Relaxed structures from a DFT study of Ni(iPr-amd)2 adsorbed on Ni/Si-terminated NiSi(111) precovered with 7.8 Ni per nm²

They can include metastable forms and reference structures, such as a clean host or a free molecule. Learned potentials proposed many of the starting structures, and made any amorphous part.

A slab (Ni68Si64), relaxed in rev-vdW-DF2 with the first 68 atoms held:
132
Lattice="12.7812 0 0 -2.3901 12.0786 0 0 0 27.5" pbc="T T F"
Si 12.391 1.375 6
Si 5.402 4.395 6
Si 11.195 7.415 6
Si 4.207 10.434 6
Ni 7.761 0.351 6.214
Ni 0.773 3.371 6.214
Ni 6.566 6.391 6.214
Ni -0.422 9.41 6.214
Si 2.795 2.331 6.349
Si 8.588 5.351 6.349
Si 1.6 8.37 6.349
Si 7.393 11.39 6.349
Si 8.068 2.721 6.425
Si 1.08 5.741 6.425
Si 6.873 8.76 6.425
Si -0.115 11.78 6.425
Ni 10.09 1.681 6.56
Ni 3.102 4.701 6.56
Ni 8.895 7.721 6.56
Ni 1.907 10.74 6.56
Si 5.46 0.657 6.774
Si 11.253 3.677 6.774
Si 4.265 6.697 6.774
Si 10.058 9.716 6.774
Ni 4.741 2.824 7.511
Ni 10.534 5.844 7.511
Ni 3.546 8.863 7.511
Ni 9.339 11.883 7.511
Ni 1.213 1.257 7.78
Ni 7.007 4.277 7.78
Ni 0.018 7.296 7.78
Ni 5.811 10.316 7.78
Si 7.483 0.404 8.517
Si 0.494 3.424 8.517
Si 6.288 6.443 8.517
Si -0.701 9.463 8.517
Ni 8.646 2.4 8.731
Ni 1.658 5.42 8.731
Ni 7.451 8.439 8.731
Ni 0.463 11.459 8.731
Si 10.668 1.36 8.866
Si 3.16 1.75 8.942
Si 3.68 4.379 8.866
Si 8.953 4.77 8.942
Si 9.473 7.399 8.866
Si 1.965 7.789 8.942
Si 2.485 10.419 8.866
Si 7.758 10.809 8.942
Ni 5.182 0.71 9.077
Ni 10.975 3.73 9.077
Ni 3.987 6.749 9.077
Ni 9.78 9.769 9.077
Si 6.345 2.706 9.291
Si -0.643 5.725 9.291
Si 5.15 8.745 9.291
Si -1.838 11.765 9.291
Ni -0.167 1.853 10.028
Ni 5.627 4.873 10.028
Ni -1.362 7.892 10.028
Ni 4.432 10.912 10.028
Ni 9.087 0.286 10.296
Ni 2.099 3.305 10.296
Ni 7.892 6.325 10.296
Ni 0.903 9.345 10.296
Si 8.368 2.453 11.033
Si 1.38 5.472 11.033
Si 7.173 8.492 11.033
Si 0.185 11.512 11.033
Ni 3.721 1.446 11.289
Ni 9.513 4.466 11.29
Ni 2.525 7.486 11.29
Ni 8.319 10.505 11.29
Si 5.755 0.347 11.41
Si 11.059 0.758 11.421
Si 11.547 3.367 11.41
Si 4.071 3.778 11.421
Si 4.559 6.387 11.41
Si 9.864 6.798 11.421
Si 10.352 9.406 11.41
Si 2.876 9.817 11.42
Ni 6.088 2.734 11.604
Ni -0.9 5.753 11.604
Ni 4.893 8.773 11.604
Ni -2.095 11.793 11.604
Si 1.386 1.769 11.829
Si 7.179 4.788 11.829
Si 0.191 7.808 11.83
Si 5.984 10.828 11.83
Ni 7.68 0.933 12.548
Ni 0.691 3.953 12.548
Ni 6.484 6.972 12.548
Ni -0.504 9.992 12.548
Ni 9.922 2.206 12.667
Ni 2.934 5.225 12.667
Ni 8.727 8.245 12.667
Ni 1.739 11.264 12.667
Ni 5.359 1.075 13.594
Si 3.201 1.569 13.594
Ni 11.152 4.095 13.595
Si 8.993 4.589 13.595
Ni 4.163 7.115 13.595
Si 2.005 7.608 13.595
Ni 9.956 10.134 13.594
Si 7.798 10.628 13.595
Ni 11.595 0.421 13.657
Ni 4.607 3.44 13.657
Ni 10.4 6.461 13.657
Ni 3.411 9.481 13.657
Ni 0.969 1.846 14.064
Si 6.866 2.669 14.071
Ni 6.763 4.865 14.064
Si -0.123 5.689 14.072
Ni -0.226 7.885 14.064
Si 5.67 8.709 14.072
Ni 5.567 10.905 14.064
Si -1.318 11.728 14.072
Si 9.366 0.712 14.405
Si 2.378 3.731 14.404
Si 8.171 6.751 14.405
Si 1.183 9.771 14.405
Si 11.48 2.305 14.877
Si 4.492 5.325 14.877
Si 10.284 8.344 14.877
Si 3.296 11.364 14.877
Ni 9.088 2.851 14.957
Ni 2.1 5.87 14.957
Ni 7.893 8.89 14.957
Ni 0.905 11.91 14.956
Ni 7.296 0.871 15.255
Ni 0.308 3.89 15.255
Ni 6.101 6.91 15.255
Ni -0.887 9.929 15.255
